Calculated properties

Within transition-state theory on r²SCAN+rVV10 (no better than guessing on published processes), the initial uptake of bis(cyclopentadienyl)ruthenium after the inhibitor acetylacetone (enol) (100 Pa; a full layer wherever it stays) on uncovered Ru(0001) compared with a SiOCH surrogate, methylated amorphous SiO₂ carrying 2.8 Si-bound CH₃ and 1.4 OH per nm² (precursor at 10 Pa) (remark: this method missed its lab check on sticking probabilities; first steps on ideal surfaces, not a film's selectivity; one patch of a glass that a learned potential made; the slab may have a lower form; this approach missed its lab check on selectivity; uptake on Ru(0001) may be too high; uptake on SiOCH may be too low) is found to have a log10 of the uptake rate on Ru(0001) over that on SiOCH (150 °C) of 13.5, a log10 of the uptake rate on Ru(0001) over that on SiOCH (250 °C) of 10.0 and a log10 of the uptake rate on Ru(0001) over that on SiOCH (350 °C) of 7.7.